First-principles data

Pt₂Cu, (001) surface slab, ~11 Å thick, outermost Pt replaced by Ni
functional: PBEsol
total magnetic moment per atom: 0.26 μ_B/atom

Ti₂VSn (P4/mmm, no. 123), (1 1 0) slab, slab thickness = 4.7 Å
functional: HSE06
total magnetic moment per atom: 0.84 μ_B/atom

CuAl2-type iron hemiboride, (1 0 1) slab, slab thickness = 6.4 Å
functional: PBEsol
total magnetic moment per atom: 1.36 μ_B/atom

CoNi₇ (Fm-3m, no. 225)
functional: r²SCAN
total magnetic moment per atom: 0.89 μ_B/atom